Computed values

Calculations on a 5-layer stack of WS2 in AbA BcB CaC AcA BaB stacking (anion positions in capital letters, lowest atomic plane first) with LDA (remark: not checked against measurements) yield a mean electrostatic potential at the atomic positions in layer 2 referenced to that in layer 1 (bottom layer counted first) of -66.7 mV, a mean electrostatic potential at the atomic positions in layer 3 referenced to that in layer 2 (bottom layer counted first) of -78.4 mV, a mean electrostatic potential at the atomic positions in layer 4 referenced to that in layer 3 (bottom layer counted first) of 0.1 mV and a mean electrostatic potential at the atomic positions in layer 5 referenced to that in layer 4 (bottom layer counted first) of 66.5 mV.